First-principles data

| Crystal | System | Theory | Intrinsic atomic orbital charge on Nb [e] | Intrinsic atomic orbital charge on the O2 ligand [e] | Mean intrinsic atomic orbital charge per water ligand [e] | Mean intrinsic atomic orbital charge per hydroxide ligand [e] | Intrinsic atomic orbital charge on the oxo ligand [e] | Intrinsic atomic orbital charge on the most positive H [e] |
|---|---|---|---|---|---|---|---|---|
| aqueous-phase [NbO(O<sub>2</sub>)(OH)<sub>2</sub>(H<sub>2</sub>O)<sub>2</sub>]− | distorted pentagonal bipyramidal, singlet, ligand bound by 2 O; ligand, in any protonation state: peroxide | ωB97M-V/SMD//B3LYP-D4 with no outer waters | 1.73 | -1.06 | 0.12 | -0.56 | -0.80 | 0.430 |